DFT results

| Compound | Symmetry | Case | Functional | Remark | Mean spacing of the layers [Å] |
|---|---|---|---|---|---|
| BiSbSeTe2 | C2/m, No. 12 | - | PBE+D3(BJ) | - | 9.840 |
| PdNb2S6 | C2/m, No. 12 | - | PBE+D3(BJ) | - | 5.677 |
| Bi4S3Te3 | C2/m | - | PBE+D3(BJ) | - | 9.721 |
| HfTiSe2Te2 | P2/m, No. 10 | - | PBE+D3(BJ) | - | 6.305 |
| SnPtS2Se2 | C2/m, No. 12 | - | PBE+D3(BJ) | - | 5.737 |
| Ga4TeSe2S | P2/m, No. 10 | - | PBE+D3(BJ) | - | 8.032 |
| NbW3S8 | Cm | - | r2SCAN+D3(BJ) | - | 6.039 |
| HfZrS4 | C2/m | - | PBE+D3(BJ) | - | 5.730 |
| HfZrS3Te | Cm, No. 8 | - | PBE+D3(BJ) | - | 6.139 |
| Sc2BiSbSe4Te2 | Cm, No. 8 | - | PBE+D3(BJ) | - | 9.579 |
| WMoSe2Te2 | Cm | - | rev-vdW-DF2 | - | 6.863 |
| Sn2S3Se | Cm, No. 8 | - | PBE+D3(BJ) | - | 5.871 |
| TaSnSe4 | P2/m | - | PBE+D3(BJ) | - | 5.911 |
| In4TeSe2S | Pm, No. 6 | - | PBE+D3(BJ) | - | 8.466 |
| Sn2SSe3 | C2/m, No. 12 | - | PBE+D3(BJ) | - | 5.978 |
| LaCI | C2/m | - | PBE+D3(BJ) | - | 10.69 |
| WMoTe4 | Cm, No. 8 | - | PBE+D3(BJ) | - | 6.864 |
| WMo2ReS8 | Pm | - | PBE+D3(BJ) | - | 5.993 |
| In3GaSe3S | Pm, No. 6 | - | PBE+D3(BJ) | - | 8.150 |
| Hf3S4Se2 | C2/m, No. 12 | - | PBE+D3(BJ) | - | 5.902 |
| TiSnS3Se | Pm, No. 6 | - | PBE+D3(BJ) | - | 5.654 |
| As4S3Se3 | Cm, No. 8 | - | PBE+D3(BJ) | - | 6.494 |
| BiSbTe3 | P2/m, No. 10 | - | PBE+D3(BJ) | - | 10.05 |
| Bi2ScSbSe2Te4 | Pm, No. 6 | - | PBE+D3(BJ) | - | 9.864 |
| CuSb4AlTe8 | C2/m, No. 12 | - | rev-vdW-DF2 | - | 13.34 |
| Sb2S3 | C2/m, No. 12 | - | PBE+D3(BJ) | - | 8.959 |
| NbWS4 | Cm, No. 8 | - | PBE+D3(BJ) | - | 5.880 |
| Bi3SbTe6 | Cm | - | r2SCAN+D3(BJ) | - | 10.44 |
| InVSe4 | P2/m, No. 10 | - | PBE+D3(BJ) | - | 5.611 |
| Ga2TeSe | Cm | sheet, 2 layers | PBE+D3(BJ) | doubtful | 5.703 |
| NbWSn2S8 | Cm, No. 8 | - | PBE+D3(BJ) | - | 5.753 |
| VNbAs2Br2 | Cm, No. 8 | - | PBE+D3(BJ) | - | 6.305 |